Computed values

## TiI4 on unpassivated, bare Rh(111), coverage 1.01 × 10¹⁴ cm⁻², molecular state
rev-vdW-DF2 results
remark: partly dissociated, with a bond stretched by over 18%; at best metastable, as a reacted form is lower in r2SCAN+rVV10
d_min(Ti_ads-Rh_surf): 2.22 angstrom